Simulation summary

At the DD-RSH-CAM with spin-orbit coupling level, Zn₄Ti₃Ge₃O₁₆ [P-1] shows a computed E_gap of 5.49 eV.
At the r2SCAN+rVV10 level, NiPSe [Pbcn] shows a computed E_gap of 0.43 eV.
According to DFT-r2SCAN, PtGaSi [P4/nmm] has a computed E_gap of 0.00 eV.
At the r2SCAN+U level, LiV7O16 [Pm] shows a computed E_gap of 0.00 eV.